Calculated properties

Task: estimate the rev-vdW-DF2 result for SiI2CH3* → SiICH3* + I* on the Si/Ti-terminated C54-TiSi2(131) surface (lattice parameters a < b < c).
Answer: breaking Si-I bond distance at the TS 3.22 angstrom, ν_imag of the transition state (magnitude, slab frozen) 61 1/cm, q_Bader(ads) at the TS -0.78 e and ZPE correction to E_a,fwd -0.01 eV

Q: What does r2SCAN+rVV10 give for the reaction Zn-O + CH3OH → Zn-OCH3 + H-O of one molecule with one Zn-O bond in Zn2SiO4 (amorphous) (at a representative 2.11 Å Zn–O bond, with the attacked Zn coordinated by 4 O, and the leaving O by 1 Si and 3 Zn at 83°, 85° and 125° to that bond) (remark: a learned potential made the glass; other bonds change too)?
A: The ZPE correction to the energy of the unreacted molecule next to the bond (relative to the free gas and bare glass) is 0.12 eV and the change in zero-point energy on reaction (from the free molecule and the empty glass) is 0.08 eV.

Q: What does DD-PBE0 on HSE06 geometries give for the Lu-Si pair (Lu_{Hf}–Si_{Hf}) in monoclinic HfO2 in P21/c (charge 0, spin 1/2, about C1 symmetry, nucleus: Hf with 7 O at 2.05 to 2.23 Å, 2.16 Å from the atom with the most spin) (remark: a lower, rearranged state exists; the isotropic part lacks core polarization)?
A: The ¹⁷⁷Hf isotropic hyperfine parameter a_iso is -9.05 MHz and the axial part (A∥ − A_iso)/2 of the ¹⁷⁷Hf hyperfine tensor is -0.45 MHz.

Q: What does ωB97M-V//ωB97X-D3(BJ) give for the gas-phase dissociation Mn(OH)(acac) → Mn(acac) + OH (acac: acetylacetonato) (remark: not checked against measurements)?
A: The bond strength (BDE, 0 K) is 4.44 eV.

Q: What does HSE06//r2SCAN+rVV10 give for initially bare GaAs(110), after adsorbing 5.9 F per nm² (1.35 nm² cell) (remark: a rebuilt layer, which a real surface needn't reach; r2SCAN+rVV10 missed its lab check on level shifts)?
A: The valence-band maximum (VBM) of the upper half-slab on the absolute vacuum scale is -7.09 eV and the LUMO level of the upper half of the slab relative to vacuum is -5.26 eV.

Q: What does r2SCAN+rVV10 give for the reaction Si-O + H2S → Si-SH + H-O of one molecule with one Si-O bond in borophosphosilicate glass with a 3:2:14 molar ratio of boron to phosphorus to silicon (model composition Si28B6P4O75) (transition state for one 1.62 Å Si–O bond chosen for a low TS energy, attacked Si bonded to 4 O, leaving O bonded to 2 Si with a bond angle of 144°) (remark: the glass is a bond-switching model)?
A: The imaginary wavenumber ν̃‡ with the spectator glass atoms fixed is 793 1/cm, the internuclear distance r between the attacked silicon and the leaving oxygen is 1.86 angstrom, the distance of the molecule's sulfur atom from the attacked silicon atom is 2.33 angstrom, the S–H distance (S from the molecule, H the transferred atom) is 1.55 angstrom and the internuclear distance r from the migrating H to the leaving-group O is 1.28 angstrom.

Q: What does HSE06-D3(BJ)//r2SCAN+rVV10 give for the reaction La(SCH3)* + 2 Cl* → La vacancy + LaCl2(SCH3)(g) at a top La atom (originally bonded to 8 Cl) on (10-10) facet of LaCl3 (simulation cell with a 1.96 nm² cross-section parallel to the surface) (remark: not checked against measurements)?
A: The ΔE_des of the etch product is 5.67 eV.

Q: What does ωB97M-V/SMD//B3LYP-D4 give for the intermediate in the aqueous cleavage of the Si-N bond of Si(SiH3)3-NHSiH3 (a cluster model of silicon-rich nitride) by HF with H3O⁺ (3 further explicit waters, etchant at 1 mol/L, its parts already together, associative path; at this point: adduct)?
A: The Si-N Wiberg bond order (bond to the leaving group) is 0.36, the IAO net charge q(Si) of the central atom is 0.44 e, the IAO atomic charge on the departing N atom is -0.95 e and the Si-F WBO (newly formed bond) is 0.36.